{"formula": "Cu2O(100) with 5.6 bridging OH per nm² (a model of copper's native oxide), carrying the product of O-H* + WF6 → O-WF5* + HF", "case": "reaction WF5* + H2 → WHF4* + HF, A = 1.43 nm², P = 10 Pa", "xc": "transition-state theory on HSE06-D3(BJ)//r²SCAN+rVV10", "remark": "not checked against measurements; the path was followed in a higher electronic state", "log10 of the net rate per site in s⁻¹ at 150 °C, for this reaction in the absence of competing ones": -16.2, "log10 of the net rate per site in s⁻¹ at 250 °C, for this reaction in the absence of competing ones": -12.7, "log10 of the net rate per site in s⁻¹ at 350 °C, for this reaction in the absence of competing ones": -10.3, "log10 of the net rate per site in s⁻¹ at 450 °C, for this reaction in the absence of competing ones": -8.6}
{"formula": "amorphous WO3 surface bearing 4.1 OH groups per square nanometer, a model of the native oxide on W metal", "case": "reaction O-[C5H13O2Si]* + MoO2Cl2 → O-MoO2Cl* + [C5H13O2Si]Cl at a full inhibitor layer of trimethoxy(propyl)silane (bound by Si(nPr)(OMe)3 + H* → SiC5H13O2* + CH4O; 2.0 per nm²), A = 1.46 nm², P = 10 Pa", "xc": "transition-state theory on HSE06-D3(BJ)//r²SCAN+rVV10", "remark": "not checked against measurements; an unconfirmed saddle; one patch of a glass that a learned potential made; the separated products may be too high; with estimated vibrations", "log10 of the net rate per site in s⁻¹ at 250 °C, for this reaction in the absence of competing ones": -11.3, "log10 of the net rate per site in s⁻¹ at 400 °C, for this reaction in the absence of competing ones": -8.9, "log10 of the net rate per site in s⁻¹ at 550 °C, for this reaction in the absence of competing ones": -7.4}